formula; symmetry; functional; result
CuSTe2TlZr; #63; r²SCAN+rVV10; "αs (opaque sample) 60 %; luminous transmittance of a 10 nm thick film 30 %; width of the photon-energy range with hyperbolic dispersion 0.00 eV; average interband ε₂ between 800 and 2500 nm 6.8"
Ba2ZnGa; P21/m; r²SCAN; "unscreened plasma frequency 2.47 eV; Fermi-surface rms average of vF 3.35 ×10⁵ m/s; ρ·λ 28.9 ×10⁻¹⁶ Ω m²; minimum plasma frequency 1.64 eV; highest plasma frequency ωp in any direction 3.46 eV; ρ × λ (best axis) 15.7 ×10⁻¹⁶ Ω m²"
lanthanum manganese silicide LaMnSi; #129; r²SCAN; "shear elastic modulus 40.7 GPa; Young modulus 99.8 GPa; Poisson's ratio ν 0.23; mass density 5.54 g/cm3; bulk modulus under hydrostatic loading 58.7 GPa; universal anisotropy index A^U 0.70"
Ti-Au-Zn compound TiAu3Zn5; #193; r²SCAN; "Fermi-level DOS projected onto Ti 3d orbitals (per eV per Ti atom) 1.23; Fermi-level DOS projected onto Au 5d orbitals (per eV per Au atom) 0.057; Fermi-level DOS projected onto Zn 3d orbitals (per eV per Zn atom) 0.005"